Calculated properties

[r2SCAN molecular dynamics] bare p(2×2) buckled-dimer (100) surface of silicon modified by adding 3.4 bromine atoms per square nanometer, recoil ejection of SiBr from the surface, individual trajectory after a 17.28 eV surface-normal kick toward the vacuum on SiBr as a whole, linked to the slab by 3 Si–Si bonds, its Si located 2.08 Å below the uppermost atom, 1.18 nm² cell at 0 K: rise of the SiBr (at 9.41 fs) = 0.52 Å, rise of the SiBr (at 19.28 fs) = 1.03 Å, rise of the SiBr (at 29.45 fs) = 1.53 Å, rise of the SiBr (at 40.01 fs) = 2.01 Å, rise of the SiBr (at 52.92 fs) = 2.56 Å, rise of the SiBr (at 64.63 fs) = 3.04 Å